Calculations on HfCl4 adsorbed on a full inhibitor layer of 3-hexyne (bound by hexyne → C6H9* + ½ H2; 3.2 per nm²), less one molecule per cell, on bare Ru(0001) (1.57 nm² cell, gas at 10 Pa) with transition-state theory on optB88-vdW//r2SCAN+rVV10 (remark: not checked against measurements; it binds more strongly between the inhibitors; rates may be too high at low temperature; with estimated vibrations) yield a log10 of the equilibrium fractional coverage by the intact molecule at 250 °C, ignoring reactions of -8.4. With transition-state theory on r2SCAN+rVV10, we obtain for bis(tert-butylimido)bis(dimethylamido)molybdenum adsorbed on a full inhibitor layer of acetylacetone (enol) (bound by Hacac → C5H7O2* + ½ H2; 3.4 per nm²) on clean (100) surface of TiN (1.78 nm² cell, gas at 10 Pa) (remark: not checked against measurements; its electronic state is in doubt; with estimated vibrations) a log10 of the equilibrium fractional coverage by the intact molecule at 250 °C, ignoring reactions of -8.9. Calculations on (cyclopentadienyl)indium adsorbed on amorphous SiO₂ with 4.1×10¹⁴ OH/cm² (1.45 nm² cell, gas at 10 Pa) with transition-state theory on r2SCAN+rVV10 (remark: not checked against measurements; one patch of a glass that a learned potential made; the reference surface relaxed to a lower form; the slab has a lower form) yield a log10 of the equilibrium fractional coverage by the intact molecule at 250 °C, ignoring reactions of -4.6. With transition-state theory on r2SCAN+rVV10, we obtain for MoCl5 adsorbed on a full inhibitor layer of (dimethylamino)trimethylsilane (bound by SiMe3(NMe2) + H* → SiC3H9* + C2H7N; 3.4 per nm²) on amorphous TiO2 with 4.1 OH per nm² (1.46 nm² cell, gas at 10 Pa) (remark: not checked against measurements; one patch of a glass that a learned potential made; with estimated vibrations) a log10 of the equilibrium fractional coverage by the intact molecule at 400 °C, ignoring reactions of -9.6. Calculations on bis(cyclopentadienyl)dihydridomolybdenum adsorbed on bare Mo(110) (1.12 nm² cell, gas at 10 Pa) with transition-state theory on r2SCAN+rVV10 (remark: the adsorbed molecule has a nearly broken bond) yield a log10 of the equilibrium fractional coverage by the intact molecule at 250 °C, ignoring reactions of 0.0. With transition-state theory on optB88-vdW//r2SCAN+rVV10, we obtain for H2 adsorbed on a full inhibitor layer of trichloro(propyl)silane (bound by Si(nPr)Cl3 + H* → SiC3H7Cl2* + HCl; 2.7 per nm²) on amorphous Al₂O₃ with 7.2×10¹⁴ OH/cm² (1.11 nm² cell, gas at 10 Pa) (remark: r2SCAN+rVV10 missed its lab check on layers' densities and losses; one patch of a glass that a learned potential made; the slab has a lower form) a log10 of the equilibrium fractional coverage by the intact molecule at 250 °C, ignoring reactions of -6.8. Calculations on MoOCl4 adsorbed on amorphous MoO₃ slab with a surface OH density of 4.1 per nm², modeling the native oxide on molybdenum (1.46 nm² cell, gas at 10 Pa) with transition-state theory on HSE06-D3(BJ)//r2SCAN+rVV10 (remark: not checked against measurements; one patch of a glass that a learned potential made) yield a log10 of the equilibrium fractional coverage by the intact molecule at 250 °C, ignoring reactions of -4.5. Calculations on MoO2Cl2 adsorbed on a full inhibitor layer of acetylacetone (enol) (bound by Hacac → C5H7O2* + ½ H2; 2.7 per nm²), less one molecule per cell, on bare W(110) (1.48 nm² cell, gas at 10 Pa) with transition-state theory on rev-vdW-DF2//r2SCAN+rVV10 (remark: not checked against measurements; its electronic state is in doubt; with estimated vibrations) yield a log10 of the equilibrium fractional coverage by the intact molecule at 400 °C, ignoring reactions of 0.0. With transition-state theory on rev-vdW-DF2//r2SCAN+rVV10, we obtain for (cyclopentadienyl)trimethoxohafnium adsorbed on bare (0001) face of cobalt (0.84 nm² cell, gas at 10 Pa) (remark: this method missed its lab check on desorption; crowded by its periodic images) a log10 of the equilibrium fractional coverage by the intact molecule at 250 °C, ignoring reactions of -3.2. With transition-state theory on HSE06-D3(BJ)//r2SCAN+rVV10, we obtain for dicarbonyl(methylcyclopentadienyl)(nitrosyl)molybdenum adsorbed on a-Si₃N₄ with an areal density of 4.3 per nm² for NH₂ and 4.3 per nm² for NH (1.16 nm² cell, gas at 10 Pa) (remark: not checked against measurements; one patch of a glass that a learned potential made; the slab has a lower form) a log10 of the equilibrium fractional coverage by the intact molecule at 250 °C, ignoring reactions of -5.3. Calculations on tetraisopropoxohafnium adsorbed on a full inhibitor layer of butanethiol (bound by BuSH → C4H9S* + ½ H2; 6.1 per nm²) on bare (111) face of copper (1.48 nm² cell, gas at 10 Pa) with transition-state theory on optB88-vdW//r2SCAN+rVV10 (remark: not checked against measurements; with estimated vibrations) yield a log10 of the equilibrium fractional coverage by the intact molecule at 250 °C, ignoring reactions of -7.0. Calculations on HfCl4 adsorbed on a full inhibitor layer of acetylacetone (enol) (bound by Hacac + OH* → C5H7O2* + H2O; 2.8 per nm²) on Cu2O(100) with 5.6 bridging OH per nm² (a model of copper's native oxide) (1.43 nm² cell, gas at 10 Pa) with transition-state theory on rev-vdW-DF2//r2SCAN+rVV10 (remark: not checked against measurements; with estimated vibrations) yield a log10 of the equilibrium fractional coverage by the intact molecule at 250 °C, ignoring reactions of -10.7. With transition-state theory on optB88-vdW//r2SCAN+rVV10, we obtain for tetrakis(dimethylamido)hafnium adsorbed on a full inhibitor layer of pyrrole (bound by pyrrole + OH* → C4H4N* + H2O; 3.3 per nm²), less one molecule per cell, on amorphous HfO2 with 6.7 OH per nm² (1.19 nm² cell, gas at 10 Pa) (remark: not checked against measurements; one patch of a glass that a learned potential made; with estimated vibrations) a log10 of the equilibrium fractional coverage by the intact molecule at 250 °C, ignoring reactions of -2.5.